Computed values

PET-OMAD-S (machine-learned potential) run on Rb2Mg8YLuSb8 (C2/m, monoclinic), +1% biaxial strain in the (001) plane finished: volume = 29 Å³ per atom
DFT (PBE) run on InAuO (Cmme, orthorhombic), at 6 GPa finished: volume = 19 Å³ per atom
PBE+U run on AuCuO (Cmme, orthorhombic) finished: volume = 16 Å³ per atom
DFT (PBE) run on Hf2GeSiO8 (Cmm2) finished: volume = 11 Å³ per atom